First-principles data

compound  space group  theory  result
Pu2TcAu  P4/mmm  r²SCAN  gold electric field gradient (V_zz) 1.92 ×10²¹ V/m²; η_Q(Au) 0.00
hcp Ir  P63/mmc, no. 194  r²SCAN  iridium electric field gradient (V_zz) 1.44 ×10²¹ V/m²; η_Q(Ir) 0.00; magnitude of e²qQ/h at the Ir site 28.4 MHz; highest pure quadrupole resonance frequency of iridium 14.2 MHz
Ba12Au5In  Immm  r²SCAN  indium electric field gradient (V_zz) 6.30 ×10²¹ V/m²; η_Q(In) 0.18; magnitude of e²qQ/h at the In site 118 MHz; highest pure quadrupole resonance frequency of indium 19.5 MHz
V2Ru5Ir  Amm2, no. 38  r²SCAN  iridium electric field gradient (V_zz) -1.27 ×10²¹ V/m²; η_Q(Ir) 0.24; magnitude of e²qQ/h at the Ir site 25.1 MHz; highest pure quadrupole resonance frequency of iridium 12.6 MHz
Ni2PtSb  P4/mmm, no. 123  r²SCAN  platinum electric field gradient (V_zz) -17.8 ×10²¹ V/m²; η_Q(Pt) 0.01
La3Au2Ga4  C2/m, no. 12  r²SCAN  gold electric field gradient (V_zz) 46.0 ×10²¹ V/m²; η_Q(Au) 0.11; magnitude of e²qQ/h at the Au site 608 MHz; highest pure quadrupole resonance frequency of gold 305 MHz
Mg8Ir4B  Fd-3m, no. 227  r²SCAN  iridium electric field gradient (V_zz) -10.9 ×10²¹ V/m²; η_Q(Ir) 0.00; magnitude of e²qQ/h at the Ir site 214 MHz; highest pure quadrupole resonance frequency of iridium 107 MHz
BaIr2P2  C2/c, no. 15  r²SCAN  iridium electric field gradient (V_zz) 17.2 ×10²¹ V/m²; η_Q(Ir) 0.82
VWRhPt  Pmmm  r²SCAN  platinum electric field gradient (V_zz) -4.35 ×10²¹ V/m²; η_Q(Pt) 0.91
PdPtAu2  R3m, no. 160  r²SCAN  platinum electric field gradient (V_zz) -8.69 ×10²¹ V/m²; η_Q(Pt) 0.00
BaCaLa2Ir  P4/mmm, no. 123  r²SCAN  iridium electric field gradient (V_zz) -37.3 ×10²¹ V/m²; η_Q(Ir) 0.00; magnitude of e²qQ/h at the Ir site 737 MHz; highest pure quadrupole resonance frequency of iridium 368 MHz
Y2Pd2Pt4B  I4/mmm, no. 139  r²SCAN  platinum electric field gradient (V_zz) -11.6 ×10²¹ V/m²; η_Q(Pt) 0.97